Calculations on the (0001) surface plane of hexagonal Mg3Au (space group P63/mmc) (17.0 Å thick) with EAM (force field) yield a specific surface energy of 0.31 J/m^2.
Calculations on the (010) surface plane of orthorhombic MgSiP2 (space group Pna21) (4.0 Å thick) with PET-OMAD-S (machine-learned potential) yield a specific surface energy of 0.75 J/m^2.
Calculations on the (11-20) surface plane of trigonal InAl2P2As (space group P3m1) (8.0 Å thick) with PET-OMat-S (machine-learned potential) yield a specific surface energy of 0.60 J/m^2.
With DFT (PBEsol), we obtain for the (11-20) surface plane of trigonal ordered Ga0.5Al0.5N (space group P3m1) (7.9 Å thick) a specific surface energy of 2.16 J/m^2.
Calculations on the (010) surface plane of monoclinic ordered BeCd0.5Zn0.5Te1.5Se0.5 (space group Cm) (10.3 Å thick) with DFT (PBEsol) yield a specific surface energy of 0.37 J/m^2.
Calculations on the (001) surface plane of B1 RbCl (9.8 Å thick) with PET-OMat-S+D3(BJ) (machine-learned potential) yield a specific surface energy of 0.19 J/m^2.
With DFT (PBE), we obtain for the (0001) surface plane of rhombohedral Ni2O3 (space group R-3c) (4.4 Å thick) a specific surface energy of 0.66 J/m^2.
Calculations on the (100) surface plane of monoclinic AlNO4 (space group P21) (11.6 Å thick) with PBE+D3 yield a specific surface energy of -0.43 J/m^2.
Calculations on the (11-20) surface plane of rhombohedral ordered Mg0.5Cd0.5Te (space group R3m) (9.3 Å thick) with CHGNet 0.3.0 (machine-learned potential) yield a specific surface energy of 0.14 J/m^2.
Calculations on the (110) surface plane of AlAs (6.0 Å thick) with r²SCAN+D3(BJ) (remark: doubtful: it includes the strain energy of another functional's geometry) yield a specific surface energy of 1.05 J/m^2.
With DFT-LDA, we obtain for the (111) surface of SrH2 (space group Fm-3m) (10.2 Å film) (remark: doubtful: it includes the strain energy of another functional's geometry) a specific surface energy of 0.42 J/m^2.
Calculations on the (11-20) surface of SrCaSTe (space group R3m) (8.8 Å film) with DFT (PBE) yield a specific surface energy of 0.60 J/m^2.
Calculations on the (001) surface plane of monoclinic FeCo4 (space group C2/m) (15.8 Å thick) with DFT (PBEsol) yield a specific surface energy of 2.91 J/m^2.
With PET-OMat-S (machine-learned potential), we obtain for the (110) surface plane of L10 NiPt (5.7 Å thick) a specific surface energy of 2.17 J/m^2.
Calculations on the (100) surface plane of monoclinic W2Mo (space group C2/m) (19.1 Å thick) with EAM (force field) yield a specific surface energy of 2.68 J/m^2.
Calculations on the (110) surface of ZrTiO4 (space group C2/m) (11.0 Å film) with DFT-LDA (remark: doubtful: it includes the strain energy of another functional's geometry) yield a specific surface energy of 0.96 J/m^2.
Calculations on the (100) surface of Mg3Zn2HgO6 (space group C2) (4.9 Å film) with DFT (PBEsol) yield a specific surface energy of 1.16 J/m^2.
Calculations on the (100) surface plane of α-cristobalite SiO2 (5.0 Å thick) with Vashishta (force field) (remark: doubtful: this method may have relaxed the cell to another structure than the given one) yield a specific surface energy of 0.44 J/m^2. In the lab, SiO2 (amorphous) shows a mean surface energy of 0.259 J/m² (296 K, surface enthalpy, dried precipitated silica gel, heat of solution calorimetry).
With PET-OMat-S (machine-learned potential), we obtain for the (11-20) surface plane of rhombohedral KBiO3 (space group R-3c) (6.0 Å thick) a specific surface energy of 0.47 J/m^2.
Calculations on the (010) surface of HfMoO5 (space group Cm) (3.8 Å film) with DFT (PBEsol) yield a specific surface energy of 0.41 J/m^2.
With DFT-LDA, we obtain for the (100) surface plane of orthorhombic Ag2Se (space group Cmcm) (6.8 Å thick) a specific surface energy of 0.50 J/m^2.
With DFT-LDA, we obtain for the (11-20) surface plane of wurtzite GaP (space group P63mc) (7.7 Å thick) a specific surface energy of 0.87 J/m^2. In experiments on GaP (F-43m), the surface energy is 1.5 J/m² (single crystal, (110) face, indentation bend fracture).
Calculations on the (100) surface plane of orthorhombic MoPt (space group Pmma) (9.0 Å thick) with PET-MAD-S 1.6 (machine-learned potential) yield a specific surface energy of 2.51 J/m^2.
Calculations on the (0001) surface plane of dhcp Pd (11.3 Å thick) with DFT (PBE) yield a specific surface energy of 1.33 J/m^2. Experimentally, Pd (fcc, Fm-3m) has a mean surface energy of 2.1 J/m².
Calculations on the (11-20) surface of Ga2NAs (space group P3m1) (3.6 Å film) with PBEsol+D3(BJ) (remark: doubtful: it includes the strain energy of another functional's geometry) yield a specific surface energy of 0.67 J/m^2.
With MACE-MPA-0 (machine-learned potential), we obtain for the (0001) surface plane of corundum-type Lu2S3 (9.0 Å thick) a specific surface energy of 0.32 J/m^2.
Calculations on the (11-20) surface of WSiC2 (space group P3m1) (7.7 Å film) with DFT (PBEsol) yield a specific surface energy of 2.25 J/m^2.
Calculations on the (100) surface plane of tetragonal Y2Pd2Pb (space group P4/mbm) (7.7 Å thick) with rev-vdW-DF2 (remark: doubtful: it includes the strain energy of another functional's geometry) yield a specific surface energy of 1.35 J/m^2.
With DFT (PBEsol), we obtain for the (0001) surface plane of trigonal SnO2 (space group P3121) (8.3 Å thick) a specific surface energy of 0.50 J/m^2.
With PET-OMat-S (machine-learned potential), we obtain for the (110) surface plane of tetragonal IrPt3 (space group P4/mmm) (5.9 Å thick) a specific surface energy of 2.07 J/m^2.
Calculations on the (10-10) surface plane of hexagonal Re2N (space group P63/mmc) (5.0 Å thick) with SevenNet-0 (machine-learned potential) yield a specific surface energy of 1.37 J/m^2.
Calculations on the (010) surface plane of monoclinic ordered Sc0.75Al0.25N (space group C2/m) (4.6 Å thick) with DFT (PBEsol) yield a specific surface energy of 3.06 J/m^2.